{"compound": "free-standing (101) slab of polar orthorhombic (Pca21) HfO2 with 16 cation layers", "system": "polar axis c, bare, faces named by its polarization as cut", "method": "r²SCAN+rVV10", "remark": "this method missed its lab check; the film left that phase as it relaxed, and what it became depends on the search; the phase may yet survive in DFT; a lower form may have been missed", "bulk-referenced out-of-plane strain between cation planes 1 and 2 (labeled from the face with positive bound polarization charge) [%]": -5.2, "bulk-referenced out-of-plane strain between cation planes 2 and 3 (labeled from the face with positive bound polarization charge) [%]": 5.7, "bulk-referenced out-of-plane strain between cation planes 3 and 4 (labeled from the face with positive bound polarization charge) [%]": 7.4, "bulk-referenced out-of-plane strain between cation planes 4 and 5 (labeled from the face with positive bound polarization charge) [%]": 3.0, "bulk-referenced out-of-plane strain between cation planes 5 and 6 (labeled from the face with positive bound polarization charge) [%]": 0.4, "bulk-referenced out-of-plane strain between cation planes 6 and 7 (labeled from the face with positive bound polarization charge) [%]": 8.2}
{"compound": "free-standing (101) slab of polar orthorhombic (Pca21) ZrO2 with 8 cation layers", "system": "polar axis c, with 1 × (O replaced by NH) on each face per 37 Å² cell", "method": "r²SCAN+rVV10", "remark": "not checked against measurements; it may have no barrier to the lower form; only metastable", "bulk-referenced out-of-plane strain between cation planes 1 and 2 (labeled from the face with positive bound polarization charge) [%]": -24.5, "bulk-referenced out-of-plane strain between cation planes 2 and 3 (labeled from the face with positive bound polarization charge) [%]": 11.5, "bulk-referenced out-of-plane strain between cation planes 3 and 4 (labeled from the face with positive bound polarization charge) [%]": -4.1, "bulk-referenced out-of-plane strain between cation planes 4 and 5 (labeled from the face with positive bound polarization charge) [%]": 1.5, "bulk-referenced out-of-plane strain between cation planes 5 and 6 (labeled from the face with positive bound polarization charge) [%]": 1.6, "bulk-referenced out-of-plane strain between cation planes 6 and 7 (labeled from the face with positive bound polarization charge) [%]": 6.1}
{"compound": "a free-standing (001) film of 6 cation layers cut from anatase (I41/amd) TiO2", "system": "2×2 cell, with 6 HF taken up on each face per 57 Å² cell", "method": "r²SCAN+rVV10", "remark": "not checked against measurements", "deviation of the cation interplanar spacing d_1,2 from its bulk value (planes indexed from the surface, averaged over the two film surfaces) [%]": 0.2, "deviation of the cation interplanar spacing d_2,3 from its bulk value (planes indexed from the surface, averaged over the two film surfaces) [%]": -0.3, "deviation of the cation interplanar spacing d_3,4 from its bulk value (planes indexed from the surface, averaged over the two film surfaces) [%]": 0.0}
{"compound": "M-phase (P21/c) Hf0.5Zr0.5O2 (100) film with 5 layers of metal ions and vacuum on both sides", "system": "Hf and Zr in alternate planes, bare", "method": "r²SCAN+rVV10", "remark": "this method missed its lab check", "relaxation of the metal-layer spacing d_1,2 compared with the bulk crystal (first layer on the side with the higher vacuum energy level) [%]": -2.2, "relaxation of the metal-layer spacing d_2,3 compared with the bulk crystal (first layer on the side with the higher vacuum energy level) [%]": 0.2, "relaxation of the metal-layer spacing d_3,4 compared with the bulk crystal (first layer on the side with the higher vacuum energy level) [%]": -1.6, "relaxation of the metal-layer spacing d_4,5 compared with the bulk crystal (first layer on the side with the higher vacuum energy level) [%]": -2.0}
{"compound": "(100)-cut slab of alpha-PbO2-type GeO2 (Pbcn) with 5 cationic layers and vacuum on both sides", "system": "indexed on a 4.3 × 5.3 × 4.8 Å cell, bare", "method": "r²SCAN+rVV10", "remark": "this method missed its lab check", "deviation of the cation interplanar spacing d_1,2 from its bulk value (planes indexed from the surface, averaged over the two film surfaces) [%]": -1.7, "deviation of the cation interplanar spacing d_2,3 from its bulk value (planes indexed from the surface, averaged over the two film surfaces) [%]": 0.0}
{"compound": "free-standing (10-11) film of 3 cation layers cut from hexagonal (P-3m1) La2O3", "system": "indexed on a 3.9 × 3.9 × 6.1 Å cell, bare", "method": "r²SCAN+rVV10", "remark": "this method missed its lab check; the film left that phase as it relaxed, and what it became depends on the search", "relaxation of the metal-layer spacing d_1,2 compared with the bulk crystal (first layer on the side with the higher vacuum energy level) [%]": 1.7, "relaxation of the metal-layer spacing d_2,3 compared with the bulk crystal (first layer on the side with the higher vacuum energy level) [%]": 13.6}
{"compound": "free-standing SnO2(101) thin film (rutile, P42/mnm, 6 cation layers)", "system": "with 1 × (O replaced by 2 Cl) on each face per 27 Å² cell", "method": "r²SCAN+rVV10", "remark": "not checked against measurements", "deviation of the cation interplanar spacing d_1,2 from its bulk value (planes indexed from the surface, averaged over the two film surfaces) [%]": 0.2, "deviation of the cation interplanar spacing d_2,3 from its bulk value (planes indexed from the surface, averaged over the two film surfaces) [%]": -0.1, "deviation of the cation interplanar spacing d_3,4 from its bulk value (planes indexed from the surface, averaged over the two film surfaces) [%]": -0.1}
{"compound": "free-standing wurtzite (P6_3mc) AlN(10-10) slab with 6 cation layers", "system": "2×1 cell, with 1 H2O taken up on each face per 31 Å² cell", "method": "r²SCAN+rVV10", "remark": "not checked against measurements", "deviation of the cation interplanar spacing d_1,2 from its bulk value (planes indexed from the surface, averaged over the two film surfaces) [%]": 0.1, "deviation of the cation interplanar spacing d_2,3 from its bulk value (planes indexed from the surface, averaged over the two film surfaces) [%]": -0.1, "deviation of the cation interplanar spacing d_3,4 from its bulk value (planes indexed from the surface, averaged over the two film surfaces) [%]": 0.0}
{"compound": "free-standing (110) film of 3 cation layers cut from zinc blende (F-43m) ZnO", "system": "indexed on a 4.5 × 4.5 × 4.5 Å cell, bare", "method": "r²SCAN+rVV10", "remark": "this method missed its lab check", "deviation of the cation interplanar spacing d_1,2 from its bulk value (planes indexed from the surface, averaged over the two film surfaces) [%]": -11.6}
{"compound": "a free-standing (11-20) film of 5 cation layers cut from wurtzite (P63mc) GaN", "system": "bare", "method": "r²SCAN+rVV10", "remark": "this method missed its lab check", "deviation of the cation interplanar spacing d_1,2 from its bulk value (planes indexed from the surface, averaged over the two film surfaces) [%]": -15.5, "deviation of the cation interplanar spacing d_2,3 from its bulk value (planes indexed from the surface, averaged over the two film surfaces) [%]": 2.9}
{"compound": "unsupported 5-cation-layer slab model of the (111) surface of cubic fluorite CeO2 (Fm-3m)", "system": "with 1 H2O taken up on each face per 51 Å² cell", "method": "r²SCAN+rVV10", "remark": "not checked against measurements", "deviation of the cation interplanar spacing d_1,2 from its bulk value (planes indexed from the surface, averaged over the two film surfaces) [%]": -0.5, "deviation of the cation interplanar spacing d_2,3 from its bulk value (planes indexed from the surface, averaged over the two film surfaces) [%]": 0.1}
{"compound": "a free-standing (0001) film of 8 cation layers cut from α (corundum, R-3c) Al2O3", "system": "indexed on a 4.8 × 4.8 × 13.0 Å cell, in-plane lattice relaxed, with areas as cut, bare", "method": "r²SCAN+rVV10", "remark": "this method missed its lab check", "deviation of the cation interplanar spacing d_1,2 from its bulk value (planes indexed from the surface, averaged over the two film surfaces) [%]": -21.3, "deviation of the cation interplanar spacing d_2,3 from its bulk value (planes indexed from the surface, averaged over the two film surfaces) [%]": 2.8, "deviation of the cation interplanar spacing d_3,4 from its bulk value (planes indexed from the surface, averaged over the two film surfaces) [%]": 0.3, "deviation of the cation interplanar spacing d_4,5 from its bulk value (planes indexed from the surface, averaged over the two film surfaces) [%]": -1.0}